Computed values

Within r²SCAN+rVV10, one N2 molecule in Si4O5N2 in the amorphous state (at one cell's bottleneck, in a ring of 6 Si, 3 N and 3 O atoms, centred 2.06 Å from the nearest atom of the undisturbed glass, closest contact N to N 2.38 Å, at the transition state) (remark: a learned potential made the glass) is found to have a harmonic wavenumber of the guest with the glass held still (highest mode) of 2450 cm-1, a harmonic wavenumber of the guest with the glass held still (2nd highest mode) of 420 cm-1, a harmonic wavenumber of the guest with the glass held still (3rd highest mode) of 410 cm-1, a harmonic wavenumber of the guest with the glass held still (4th highest mode) of 270 cm-1 and a harmonic wavenumber of the guest with the glass held still (5th highest mode) of 180 cm-1.